Simulation summary

According to HSE06, Ce at the Hf position in HfZrO$_4$ in P$\bar{1}$, No. 2 (alloy with an ordered atomic arrangement) has a distance from the Ce atom to its nearest neighbour, O (charge 0) of 2.13 Å, a displacement of the Ce atom from the lattice site (charge 0) of 0.06 Å, a distance from the Ce atom to its nearest neighbour, O (charge -1) of 2.22 Å and a displacement of the Ce atom from the lattice site (charge -1) of 0.09 Å.